Within detailed balance with unit sticking on rev-vdW-DF2, SiF3I adsorbed on Si-terminated ZrSi2(021) (axes c < a < b) (remark: this method missed its lab check on binding energies) is found to have a log10 of the desorption rate constant in s⁻¹ at 200 °C of 12.3, a log10 of the desorption rate constant in s⁻¹ at 300 °C of 12.9 and a log10 of the desorption rate constant in s⁻¹ at 400 °C of 13.2.

a near-interface Ga dangling bond backed by three N, SiO2 on the polar faces of Al0.25Ga0.75N (0.6 Å into the Al0.25Ga0.75N from interface 1, the metal face, (0001), of Al0.25Ga0.75N against SiO2, total charge 0, reaction: Ga-F + H2O → Ga-OH + HF) was studied in r²SCAN (remark: one path at one site in one model; not checked against measurements), where its ΔE‡ (forward) equals 1.18 eV, its activation energy for the reverse reaction, Ea,r equals 0.08 eV and its reaction energy, ΔE equals 1.10 eV.

A Mo atom (in Cl2MoO2; bonded to 2 O and 2 Cl, and to 2 O of the surface) of reacted MoO2Cl2 (split into Cl2MoO (on O) and O (on Si)) on Si(111) with a full monolayer of OH in on-top sites (coverage 0.87 per nm²) was studied in r2SCAN ΔSCF on r2SCAN+rVV10 geometries (remark: not checked against measurements; an idealized termination; other products may be lower; less sure for a transition metal in a compound), where its ΔE_initial(Mo 3d5/2) relative to Mo bonded to 2 O and 2 Cl in MoO2Cl2(g) equals -3.22 eV.

Within HSE06, the Ti_Hf–H_i pair in hafnium dioxide (Pca2_1, #29) (charge +2, spin 1/2, about C1 symmetry, nucleus: Ti with 7 O at 1.89 to 2.43 Å and 1 H at 2.33 Å, part of the defect, 2.07 Å from the atom with the most spin) (remark: transition-metal guests' couplings missed their lab check; the electron may be partly the host's own; the orbital term is left out, and may be large) is found to have a ⁴⁷Ti anisotropic hyperfine coupling b (A∥ = a + 2b) of 0.24 MHz.

Within harmonic transition-state theory on rev-vdW-DF2, the elementary step RuOF4* → RuOF3* + F* on F-covered Ru(0001) with 11.8 preadsorbed F atoms per nm² (1.02 nm² cell) (remark: this method missed its lab check on clean surfaces' barriers; may be too fast, as any rise to the separated fragments isn't counted) is found to have a log10 of the forward rate constant in s⁻¹ at 200 °C of -0.9, a log10 of the forward rate constant in s⁻¹ at 300 °C of 1.0, a log10 of the forward rate constant in s⁻¹ at 400 °C of 2.3 and a log₁₀ of the reaction probability per gas-surface collision at 300 °C, without blocking by the layer of -13.1.

the dissociation of adsorbed Si2Cl6 into adsorbed SiCl2SiCl3 and Cl on the I-covered, Si-terminated TaSi2(10-12) surface (5.2 I nm⁻²) (1.53 nm² cell) was studied in harmonic transition-state theory on RPBE//rev-vdW-DF2 (remark: the saddle has no imaginary mode on a rigid slab; may be too fast, as any rise to the separated fragments isn't counted), where its log₁₀ of the reaction probability per gas-surface collision at 300 °C, without blocking by the layer equals -30.1.

Within r²SCAN, the C_S–Mo_W pair in 2H-tungsten(IV) sulfide (P6_3/mmc, #194) (2H polytype, at the measured lattice, charge 0, Cs symmetry, local vibrational mode: the highest of 5) is found to have a harmonic vibrational wavenumber of 667 cm⁻¹ and a harmonic LVM frequency (defect carbon as ¹³C instead of ¹²C) of 642 cm⁻¹.

Within r2SCAN with HSE06 band edges, B_i in cubic yttrium(III) oxide (Ia-3, #206) (remark: a lower state may be missing; the host's gap may be too narrow) is found to have an E(−2/0) - E_VBM of 4.92 eV and an E_CBM - E(−2/0) of 0.74 eV.

Within r2SCAN ΔSCF on r2SCAN+rVV10 geometries, a C atom (in C4H12HfN2; bonded to 3 H and N; one of 4 alike) of the adsorbed product of the step O-H* + O-Hf(NMe2)3* → (O)2Hf(NMe2)2* + HNMe2 (earlier: Hf(NMe2)4 binds at O-H and loses NMe2 as HNMe2) on hydroxylated monoclinic ZrO2(-111), with 4.5 bridging OH per nm² (coverage 0.75 per nm²) (remark: its lab check passed, but had no case like this; the product may have lower forms) is found to have a C 1s binding energy (referenced to the vacuum level of the adsorbate-free surface, calibrated to one measured line) of 290.06 eV.

The reaction Mn(CNCH3)* + CNCH3(g) → Mn(CNCH3)2* at a top Mn atom (originally bonded to 5 Cl) on (10-14) MnCl2 (1.58 nm² cell) was studied in r2SCAN+rVV10 (remark: not checked against measurements; a state may be metastable), where its energy of reaction for ligand uptake equals -0.64 eV.

Within CCSD(T)//ωB97X-D3(BJ), the gas-phase ion-pair formation e⁻ + V(NMe2)2 → V(NMe2)⁻ + NMe2⁺ (rearranged) + e⁻ (remark: not checked against measurements) is found to have a thermochemical threshold at 0 K of 8.50 eV.

The Ca_Ga–Fe_Ga pair in beta-gallia (C2/m, #12) (charge +1, spin 3/2, on the Ga site with 6 O at a mean 2.00 Å and the Ga site with 6 O at a mean 2.00 Å, about C1 symmetry, nucleus: O with 1 Fe at 1.87 Å and 2 Ga at 1.89 to 1.93 Å, 1.87 Å from the atom with the most spin) was studied in HSE06 (remark: the ground state is unsure), where its local p-channel spin population (PAW-sphere projection) equals 0.021 electrons.